We ran r2SCAN+rVV10 on thallium(I) orthovanadate (Tl3VO4) (No. 44) and found that its density is 8.01 g/cm³, its energy above competing phases is -32 meV/atom and its cohesive energy is 4.61 eV/atom.

When SrLi4N2 (No. 141) is calculated with r²SCAN, the density is 2.45 g/cm³, the energy above competing phases is -15 meV/atom and the cohesive energy is 3.05 eV/atom.

We ran r²SCAN on BaSr2 (Cmcm) and found that its density is 2.88 g/cm³.

When Cs5KAs2 (P4/mmm) is calculated with r2SCAN+rVV10, the density is 4.38 g/cm³, the energy above competing phases is 64 meV/atom and the cohesive energy is 1.77 eV/atom.

We ran r²SCAN on Cd2Th (No. 191) and found that its density is 9.95 g/cm³, its energy above competing phases is -36 meV/atom, its cohesive energy is 2.91 eV/atom and its states at Fermi level is 0.74 per eV per atom.

We ran r²SCAN on MoW2Rb6O12 (No. 12) and found that its density is 4.54 g/cm³, its energy above competing phases is 0 meV/atom and its cohesive energy is 5.20 eV/atom.

When ThKCs4P3 (No. 12) is calculated with r2SCAN+rVV10, the density is 4.03 g/cm³, the energy above competing phases is 12 meV/atom and the cohesive energy is 3.02 eV/atom.

We ran r2SCAN+rVV10 on TlK2SbS3 (No. 8) and found that its density is 4.14 g/cm³, its energy above competing phases is 37 meV/atom and its cohesive energy is 3.21 eV/atom.

We ran r2SCAN+rVV10 on Sn2AlLiSb4 (No. 82) and found that its density is 4.95 g/cm³, its energy above competing phases is 44 meV/atom and its cohesive energy is 3.08 eV/atom.

We ran r²SCAN on Ag4ICl5 (No. 12) and found that its density is 5.13 g/cm³, its energy above competing phases is 19 meV/atom and its cohesive energy is 2.47 eV/atom.

When CsAsO3 (No. 36) is calculated with r²SCAN, the density is 3.89 g/cm³, the energy above competing phases is 7 meV/atom and the cohesive energy is 4.08 eV/atom.

When CAs2O5 (No. 19) is calculated with r²SCAN, the density is 2.91 g/cm³, the energy above competing phases is 34 meV/atom and the cohesive energy is 4.71 eV/atom.